Calculated properties

BEEF-vdW gives orthorhombic CdHg2STe3Zn (space group #38) a mean atomic volume of 33.2 Å3/atom.
MACE-MPA-0 (machine-learned potential) predicts that tetragonal Ir5Ta4 (space group #139) has a mean atomic volume of 15.7 Å3/atom.
SevenNet-0 (machine-learned potential) predicts that orthorhombic AuGa2Pt (space group #26) (remark: doubtful: it relaxed to a cell whose proportions differ from the given one's by over 8%) has a mean atomic volume of 17.6 Å3/atom.
DFT-PBEsol gives rhombohedral MgN2Ti (space group #166) a mean atomic volume of 9.7 Å3/atom.
DFT-PBEsol gives NbVO4 (space group Pmc21) a mean atomic volume of 11.8 Å3/atom.
DFT (r2SCAN) predicts that monoclinic Ga2O7V2 (space group #12) has a mean atomic volume of 11.5 Å3/atom.
SevenNet-0 (machine-learned potential) gives Y2InP (space group R-3m) a mean atomic volume of 26.1 Å3/atom.
PET-OMat-S (machine-learned potential) gives monoclinic O4TiZr (space group #4) a mean atomic volume of 10.6 Å3/atom.